Simulation summary

tetragonal PdSi2 (I4/mcm, no. 140), lattice parameters set to CoSi2 values by DFT-PBEsol (remark: without LO-TO splitting) => highest phonon wavenumber at q = 0 (without LO–TO splitting) 543 1/cm
trigonal Ca2SF2 (P-3m1, no. 164) by DFT-PBEsol (remark: without LO-TO splitting) => highest phonon wavenumber at q = 0 (without LO–TO splitting) 326 1/cm
GaAlB2N4 (Pm) by DFT-PBEsol (remark: without LO-TO splitting) => highest phonon wavenumber at q = 0 (without LO–TO splitting) 1010 1/cm
tetragonal ordered Ti0.25Zr0.75O2 (I-42m, no. 121) by DFT-r2SCAN (remark: without LO-TO splitting) => highest phonon wavenumber at q = 0 (without LO–TO splitting) 747 1/cm
rhombohedral Y5N4 (R-3m, no. 166) by rVV10 (remark: without LO-TO splitting) => highest phonon wavenumber at q = 0 (without LO–TO splitting) 498 1/cm
tetragonal ordered Rb0.5K0.5LiSe (P4mm, no. 99), (110) in-plane biaxial strain of +3% by DFT-PBEsol (remark: without LO-TO splitting) => highest phonon wavenumber at q = 0 (without LO–TO splitting) 353 1/cm
Pt4Hg (R-3m) by PET-OMAD-S (machine-learned potential) (remark: without LO-TO splitting) => highest phonon wavenumber at q = 0 (without LO–TO splitting) 183 1/cm
rhombohedral ordered In0.6Al0.4P0.4Sb0.6 (R3m, no. 160), (0001) in-plane biaxial strain of +1.5% by GAM (remark: without LO-TO splitting) => highest phonon wavenumber at q = 0 (without LO–TO splitting) 404 1/cm